Computed values

Calculations on the Li₃Na₃Cl₄I₂(110) surface (space group P2/m) (thickness t = 6.9 Å) with GGA-PBE (remark: doubtful: it includes the strain energy of another functional's geometry) yield a surface energy per unit area of 0.16 J/m2.